With HSE06 hybrid DFT, we obtain for CdO (space group Fm-3m, No. 225) (+1.6% biaxial strain in (001), no Poisson relaxation) (remark: doubtful) a computed band gap of 0.8 eV. Experimentally, unstrained CdO (Fm-3m) has an optical gap of 2.1 eV (mostly optical gaps, may exceed electronic gap).

Calculations on TaIrSi (space group Pnma) with rev-vdW-DF2 yield a computed band gap of 0.0 eV.